r2SCAN+rVV10 run on InGa3Sb4 (space group P-43m), at 300 K finished: median phonon mean free path for heat conduction = 210 nm, median vg (heat carriers) = 2.1 km/s, median relaxation time of heat-carrying phonons = 100 ps
r2SCAN+U run on BaFeRhO6 (space group P312), at 300 K finished: median phonon mean free path for heat conduction = 18 nm, median vg (heat carriers) = 2.7 km/s, median relaxation time of heat-carrying phonons = 8.2 ps
r2SCAN+rVV10 run on AgAuSe (space group P21), at 300 K finished: median phonon mean free path for heat conduction = 5.9 nm, median vg (heat carriers) = 1.1 km/s, median relaxation time of heat-carrying phonons = 5.4 ps
r²SCAN run on Ca2Sn3O8 (space group P63mc), at 300 K finished: median phonon mean free path for heat conduction = 47 nm, median vg (heat carriers) = 2.7 km/s, median relaxation time of heat-carrying phonons = 16 ps